We ran DFT-r2SCAN on Al8 Sn1 (No. 139) and found that its {001} Wulff area fraction is 2.2 %.